DFT results

BaBe2N2 (I4/mcm); GGA-PBEsol (remark: doubtful: two programs disagree under PBEsol); linear thermal expansion coefficient perpendicular to the c axis at 300 K: -0.794 ppm/K
SrBe2N2 (I4/mcm); GGA-PBEsol (remark: doubtful: two programs disagree under PBEsol); linear thermal expansion coefficient perpendicular to the c axis at 300 K: 1.411 ppm/K